{"formula": "Sn9TiO20", "sg": "C2/m", "xc": "HSE06", "electron complexity factor (HSE06)": 1, "me* (HSE06, lightest direction) [m_e]": 0.24, "HSE06 electron effective mass along the heaviest direction [m_e]": 0.30, "minimum vertical separation between the two lowest conduction bands near the CBM (HSE06) [eV]": 0.94, "assured electron complexity factor (HSE06)": 1, "assured electron density-of-states effective mass (HSE06) [m_e]": 0.27}
{"formula": "AlSr3SbO7", "sg": "I4mm", "xc": "HSE06", "electron complexity factor (HSE06)": 1, "me* (HSE06, lightest direction) [m_e]": 0.45, "HSE06 electron effective mass along the heaviest direction [m_e]": 1.20, "minimum vertical separation between the two lowest conduction bands near the CBM (HSE06) [eV]": 2.46, "assured electron complexity factor (HSE06)": 1, "assured electron density-of-states effective mass (HSE06) [m_e]": 0.58}
{"formula": "GaLuO3", "sg": "P6_3cm", "xc": "HSE06", "electron complexity factor (HSE06)": 1, "me* (HSE06, lightest direction) [m_e]": 0.36, "HSE06 electron effective mass along the heaviest direction [m_e]": 0.40, "minimum vertical separation between the two lowest conduction bands near the CBM (HSE06) [eV]": 1.13, "assured electron complexity factor (HSE06)": 1, "assured electron density-of-states effective mass (HSE06) [m_e]": 0.37}
{"formula": "Sn3Ca2O8", "sg": "C2/m", "xc": "HSE06", "electron complexity factor (HSE06)": 1, "me* (HSE06, lightest direction) [m_e]": 0.33, "HSE06 electron effective mass along the heaviest direction [m_e]": 0.45, "assured electron complexity factor (HSE06)": 1, "assured electron density-of-states effective mass (HSE06) [m_e]": 0.38, "smallest HSE06 direct gap between the first and second conduction bands near the band edge (up to 5 eV) [eV]": 3.46}
{"formula": "BiMg2O6As", "sg": "Cmcm", "xc": "HSE06", "electron complexity factor (HSE06)": 4.1, "me* (HSE06, lightest direction) [m_e]": 0.47, "HSE06 electron effective mass along the heaviest direction [m_e]": 21.13, "minimum vertical separation between the two lowest conduction bands near the CBM (HSE06) [eV]": 0.87, "assured electron complexity factor (HSE06)": 4.1, "assured electron density-of-states effective mass (HSE06) [m_e]": 2.70}
{"formula": "langasite-type BNGS", "xc": "HSE06", "electron complexity factor (HSE06)": 1.6, "me* (HSE06, lightest direction) [m_e]": 0.55, "HSE06 electron effective mass along the heaviest direction [m_e]": 5.40, "minimum vertical separation between the two lowest conduction bands near the CBM (HSE06) [eV]": 0.11, "assured electron complexity factor (HSE06)": 1.6, "assured electron density-of-states effective mass (HSE06) [m_e]": 1.87}
{"formula": "double perovskite strontium magnesium tungstate", "sg": "I4/m", "xc": "HSE06", "electron complexity factor (HSE06)": 4.1, "me* (HSE06, lightest direction) [m_e]": 0.94, "HSE06 electron effective mass along the heaviest direction [m_e]": 1.88, "minimum vertical separation between the two lowest conduction bands near the CBM (HSE06) [eV]": 0.03, "assured electron complexity factor (HSE06)": 1.6, "assured electron density-of-states effective mass (HSE06) [m_e]": 2.64}
{"formula": "TiSc2O5", "sg": "Cmcm", "xc": "HSE06", "electron complexity factor (HSE06)": 3.8, "me* (HSE06, lightest direction) [m_e]": 1.89, "HSE06 electron effective mass along the heaviest direction [m_e]": 10.18, "minimum vertical separation between the two lowest conduction bands near the CBM (HSE06) [eV]": 0.00, "assured electron complexity factor (HSE06)": 3.1, "assured electron density-of-states effective mass (HSE06) [m_e]": 7.25}
{"formula": "PaPrO4", "sg": "I4_1/amd", "xc": "HSE06", "remark": "without spin-orbit coupling", "electron complexity factor (HSE06)": 3.9, "me* (HSE06, lightest direction) [m_e]": 1.84, "HSE06 electron effective mass along the heaviest direction [m_e]": 3.35, "minimum vertical separation between the two lowest conduction bands near the CBM (HSE06) [eV]": 0.19, "assured electron complexity factor (HSE06)": 3.9, "assured electron density-of-states effective mass (HSE06) [m_e]": 5.34}
{"formula": "TaCuO3", "sg": "R-3c", "xc": "HSE06", "electron complexity factor (HSE06)": 5.5, "me* (HSE06, lightest direction) [m_e]": 0.46, "HSE06 electron effective mass along the heaviest direction [m_e]": 0.76, "minimum vertical separation between the two lowest conduction bands near the CBM (HSE06) [eV]": 0.03, "assured electron complexity factor (HSE06)": 5.5, "assured electron density-of-states effective mass (HSE06) [m_e]": 1.95}
{"formula": "BaTi2O5", "sg": "Pnma", "xc": "HSE06", "electron complexity factor (HSE06)": 1.3, "me* (HSE06, lightest direction) [m_e]": 1.19, "HSE06 electron effective mass along the heaviest direction [m_e]": 6.45, "minimum vertical separation between the two lowest conduction bands near the CBM (HSE06) [eV]": 0.00, "assured electron complexity factor (HSE06)": 1.3, "assured electron density-of-states effective mass (HSE06) [m_e]": 2.39}
{"formula": "TiMgN2", "sg": "R-3m", "xc": "HSE06", "electron complexity factor (HSE06)": 4.3, "me* (HSE06, lightest direction) [m_e]": 0.42, "HSE06 electron effective mass along the heaviest direction [m_e]": 0.53, "minimum vertical separation between the two lowest conduction bands near the CBM (HSE06) [eV]": 2.73, "assured electron complexity factor (HSE06)": 4.3, "assured electron density-of-states effective mass (HSE06) [m_e]": 1.20}